Simulation summary

Crystal & Symmetry & Case & Method & Remark & Result \\
\hline
KMgAuSe$_{2}$ & P2/c & - & hybrid DFT (HSE06) & - & theoretical widest gap near the Fermi level 2.975 eV; theoretical gap between filled and empty levels 2.975 eV \\
PdGeS2Se & C2/m & Cl substituting for S (2-fold site), 1 in 12 & r2SCAN+rVV10 & - & theoretical widest gap near the Fermi level 1.216 eV; theoretical gap between filled and empty levels 0.000 eV \\
Sc$_{2}$RhGa$_{8}$ & Cmmm & point defect Ta$_{Sc}$, 1 in every 6 substituted & HISS & - & density of states within about 0.4 eV of the Fermi level 0.255 states/eV per atom \\
ZrSnS$_{4}$ & Imma & (110)-oriented surface, slab thickness = 7.7 Å & optB88-vdW & - & theoretical band gap 0.66 eV \\
Cr$_{3}$Fe$_{3}$GeAs$_{2}$ & P$\bar{6}$2m & (10$\bar{1}$0)-oriented surface, slab thickness = 15.3 Å & HISS & - & net moment 2.01 μB per atom \\
indium tantalate (InTaO$_{4}$) & Cmmm & (100)-oriented surface, slab thickness = 16.9 Å & DFT (PBEsol) & - & theoretical smallest direct gap 0.605 eV \\
BeLa$_{3}$AlS$_{7}$ & P6$_{3}$ & point defect Sn$_{Al}$, 1 in every 4 substituted & DFT (r2SCAN) & - & net spin moment of the cell 1 μB; largest spin moment on one atom 0.229 μB \\
D019 WIr3 & P63/mmc & Cu substituting for W, 1 in 6 & DFT (r2SCAN) & - & lattice constant a 5.488 Å; lattice constant c 4.398 Å; mean distance from the doped site to its 12 nearest neighbours 2.741 Å; change in volume per atom -0.737 % \\
Ti4Pd5Zn & P4/mmm & neutral Ti vacancy (site 2 of 2), 40-atom cell & DFT (r2SCAN) & - & density of states within about 0.4 eV of the Fermi level 0.963 states/eV per atom \\
In$_{4}$NAs$_{3}$ & Amm2 & point defect P$_{As}$ (site 1 of 2), 1 in every 12 substituted & DFT (r2SCAN) & - & substitution energy -0.01 eV \\
BaMgLaBiO$_{5}$ & Imm2 & - & DFT (r2SCAN) & doubtful: the cell and its end members may not have kept one structure & energy of mixing from BaMgLa2O5 and BaMgBi2O5 in the Immm structure -8.498 meV/atom \\
EuNiSi2 & Cmcm & (001) surface, 6.0 Å film & hybrid DFT (HSE06) & not the ground state & net moment 1.79 μB per atom \\
Pd$_{3}$Au$_{13}$ & Amm2 & point defect Va$_{Au}$ (q = 0) (site 3 of 7), 32-atom supercell & hybrid DFT (HSE06) & - & density of states within about 0.4 eV of the Fermi level 0.237 states/eV per atom \\
Cu2TaNb3Sb6 & Fmm2 & - & mBEEF & - & density of states within about 0.4 eV of the Fermi level 0.540 states/eV per atom; energy of mixing from CuNb2Sb3 and CuTa2Sb3 in the P-4m2 structure -1.323 meV/atom \\
Hf$_{2}$InN & R$\bar{3}$m & point defect C$_{N}$, 1 in every 7 substituted & hybrid DFT (HSE06) & doubtful: it includes the strain energy of another functional's geometry & substitution energy 0.77 eV \\
InGaSTe & Pm & neutral S vacancy (next to 1 Ga and 2 In), 32-atom cell, from the pure elements & PBEsol+D3(BJ) & doubtful: it includes the strain energy of another functional's geometry & defect formation energy 2.62 eV \\
nickel digermanide (NiGe$_{2}$) & Fm$\bar{3}$m & - & DFT (PBEsol) & - & lowest optical phonon at the zone centre (negative if imaginary) 185.2 cm⁻¹ \\
Ir$_{2}$Pt & Cmcm & (001)-oriented surface, slab thickness = 9.6 Å & DFT-LDA & - & theoretical band gap 0.00 eV \\
ordered ZrBr$_{0.5}$Cl$_{2.5}$ & Amm2 & point defect Te$_{Br}$, 1 in every 4 substituted & MS1 & doubtful: a missing or small moment may come from starting with too little spin, or none & theoretical gap between filled and empty levels 0.000 eV \\
Co2B & I4/mcm & In substituting for Co, 1 in 16 & DFT (PBEsol) & - & density of states within about 0.4 eV of the Fermi level 0.979 states/eV per atom; spin polarisation near the Fermi level -42.66 %; net spin moment of the cell 12.32 μB; largest spin moment on one atom 1.282 μB \\
Ca$_{2}$LaYGa$_{4}$SiGe$_{3}$ & Cm & - & MACE-MPA-0 (machine-learned potential) & - & transverse speed of sound in a polycrystal 2.745 km/s; elastic Debye temperature 319.9 K \\
hexagonal palladium silicide & - & point defect Al$_{Pd}$ (11-fold site), x_Al = 8.33% & vdW-DF3-opt2 & - & density of states within about 0.4 eV of the Fermi level 0.242 states/eV per atom \\
VRuMo$_{2}$O$_{10}$ & P4 & point defect B$_{i}$ (q = 0), 28-atom supercell & SOGGA & - & density of states within about 0.4 eV of the Fermi level 0.312 states/eV per atom; spin polarisation near the Fermi level 40.91 %; net spin moment of the cell 2.647 μB; largest spin moment on one atom 1.170 μB \\
SrLaPt2P2 & P-3m1 & (11-20) surface, 6.2 Å film & hybrid DFT (HSE06) & - & density of states within about 0.2 eV of the Fermi level 0.555 states/eV per atom \\